MgCuAs(4 1 0) surface in Pnma, orthorhombic | PBEsol | work function φ: 4.37 eV
Au<sub>2</sub>Sb<sub>3</sub>(10-17) surface in R-3m, rhombohedral | r²SCAN+D4 (remark: perhaps lowered by a distortion) | γ<sub>surf</sub>: 0.64 J/m^2